Within DFT (PBEsol), the GaCo₄Se₈(001) surface in F-43m, no. 216 (t_film = 10.0 Å) is found to have an electron work function of 5.0 eV.
Within HSEsol, the GaZn₂CaSi(100) surface in I-4m2, no. 119 (t_film = 6.0 Å) (remark: doubtful: it includes the strain energy of another functional's geometry) is found to have a surface energy σ of 1.0 J/m².
Within MACE-MPA-0 (machine-learned potential), ZrSc₂YSb₂ in I4mm, no. 107 is found to have a lowest zone-center optical phonon frequency (negative if imaginary) of 70.97 cm⁻¹.
Within r2SCAN meta-GGA, Lu substituting for La in LaY2AlO6 in Pmn21 (1 in 4) is found to have a substitution energy E_sub of -0.4 eV.
Within HSE06 hybrid DFT, the (100) surface of LaRuNiAs2 in P4/nmm (6.4 Å film) is found to have a DOS within ~0.2 eV of E_F of 0.438 states/eV per atom.
Ir₄CoY in Cmmm, no. 65 was studied in DFT-LDA (remark: doubtful: it includes the strain energy of another functional's geometry), where its ΔH_mix relative to YCo₅ (P6/mmm) and YIr₅ (P6/mmm) equals -54.18 meV atom⁻¹.
A substitutional cadmium impurity at the copper site in 3R-CuLaO₂ (12.5% Cd doping) was studied in WC, where its total magnetic moment per cell equals 1 μ_B and its largest on-site spin moment equals 0.351 μ_B.
A substitutional zirconium impurity at the gold site in B11 AuTi in P4/nmm, no. 129 (6.25% Zr doping) was studied in DFT (PBEsol), where its DOS within ~0.4 eV of E_F equals 0.728 states/eV per atom.
Within r²SCAN+rVV10, the NiHfSi(10-11) surface in R-3m, no. 166 (t_film = 3.5 Å) is found to have a surface energy σ of 2.2 J/m².
A neutral boron interstitial defect in RuLa₂Si in R3m, no. 160 (28-atom host supercell, chemical potentials taken from the elemental phases) was studied in r2SCAN meta-GGA, where its formation enthalpy equals 0.7 eV.
A neutral Ar interstitial in CsCl2 in I4/mmm (30-atom cell) was studied in HSE06 hybrid DFT, where its computed widest band gap in the vicinity of the Fermi level equals 4.113 eV and its computed gap between the highest occupied and lowest unoccupied levels equals 4.113 eV.
Sr substituting for Y in YScAl2N4 in R3m (1 in 4) was studied in r2SCAN meta-GGA, where its lattice parameter a equals 3.112 angstrom, its unit cell dimension c equals 30.66 angstrom, its doped-site bond distance d_avg, averaged over the 6 nearest neighbours equals 2.432 angstrom and its change in average atomic volume equals 1.065 %.
A substitutional nitrogen impurity at the oxygen site (site 4 of 4) in Nb₅Ba₂O₉ in P4/mmm, no. 123 (1-in-18 replacement) was studied in BEEF-vdW (remark: doubtful: it includes the strain energy of another functional's geometry), where its substitution energy E_sub equals 2.6 eV.
Within HSE06 hybrid DFT, Al₄Ru₅Nb in P4/mmm, no. 123 (remark: doubtful: it includes the strain energy of another functional's geometry) is found to have a formation energy per atom of -0.8 eV/atom.
Within DFT (PBEsol), HgCd₅S₂Se₄ in P3, no. 143 is found to have a bulk modulus K of 54 GPa.
A neutral rhodium-on-niobium antisite in Rh₅NbSi in P4/mmm, no. 123 (28 atoms/cell) was studied in r²SCAN+SOC, where its DOS within ~0.4 eV of E_F equals 0.822 states/eV per atom.
Within r²SCAN+D3(BJ), a two-dimensional structure of Nb₂PdS₃Se₃ in Cm, no. 8 (thickness 1 layer) is found to have an avg. NN distance r_NN of 2.443 angstrom, a separation of the outermost nuclei along the surface normal of 3.759 angstrom, a lattice parameter a of 3.319 angstrom and a b-axis length of 18.51 angstrom.
Within r2SCAN meta-GGA, the (100) surface of TiCo2Al2 in I4mm (11.2 Å film) is found to have a magnetization M of 0.5 μ_B/atom.
AuKS₃ in C2/c, no. 15 was studied in r2SCAN meta-GGA, where its formation energy per atom equals -0.6 eV/atom.
The (11-20) surface of AgAl7 in R-3m (5.7 Å film) was studied in HSEsol (remark: doubtful: it includes the strain energy of another functional's geometry), where its surface energy σ equals 1.1 J/m².
Within HSE06 hybrid DFT, the Hg₃STe₂(100) surface in Imm2, no. 44 (t_film = 4.5 Å) is found to have a computed minimum direct band gap of 2.021 eV.
Within MACE-MPA-0 (machine-learned potential), PtPd3Au2 in P4/mmm (remark: without LO-TO splitting) is found to have a highest Γ-point phonon frequency of 175 cm⁻¹.
Within HISS, HfZrW2Ag2 in Imma is found to have a DOS within ~0.4 eV of E_F of 0.350 states/eV per atom.
A neutral arsenic-site vacancy (next to 3 Ga and 1 In) in GaInAsSb in P1, no. 1 (32 atoms/cell) was studied in DFT (PBEsol) (remark: doubtful: a label or description may not fit the structure that was computed), where its computed gap between the highest occupied and lowest unoccupied levels equals 0.000 eV.
In4Pb3GeTe4 in Pm was studied in PET-OMAD-S (machine-learned potential) (remark: doubtful: it includes the strain energy of another functional's geometry), where its ΔH_mix relative to InGeTe (R-3m) and InPbTe (R-3m) equals 4.067 meV atom⁻¹.
Within HSE06 hybrid DFT, Ni₃PtGeSi₃ in R3, no. 146 is found to have a DOS within ~0.4 eV of E_F of 0.273 states/eV per atom.
Within HSE06 hybrid DFT, the VBaF₆(11-20) surface in R-3m, no. 166 (t_film = 7.4 Å) is found to have an avg. NN distance r_NN of 1.948 angstrom, a distance between the top and bottom atomic planes of the slab of 6.424 angstrom and a smallest interatomic separation of 1.784 angstrom.
Within DFT (PBEsol), Cu2MoO5 in C2/m (remark: doubtful) is found to have a formation energy per atom of -1.3 eV/atom.
Within HSEsol, the (100) surface of Ag5F4Br in I4/m (3.9 Å film) (remark: doubtful: it includes the strain energy of another functional's geometry) is found to have a surface energy σ of 0.3 J/m².
Within r2SCAN meta-GGA, Rb₂TeBr₂Cl₂I₂ in C2/m, no. 12 is found to have a V/N of 38 Å³/atom.
A neutral nitrogen-site vacancy (site 1 of 4) in AlW₂NbN₄ in Pm, no. 6 (32 atoms/cell) was studied in HSE06 hybrid DFT (remark: doubtful: the average over energy may be far from the value at the Fermi level itself, and can even change the other way), where its DOS within ~0.4 eV of E_F equals 0.226 states/eV per atom.
Within DFT (PBEsol), the FeMnBaP₂(100) surface in I-4m2, no. 119 (t_film = 5.7 Å) is found to have a surface energy σ of 1.6 J/m².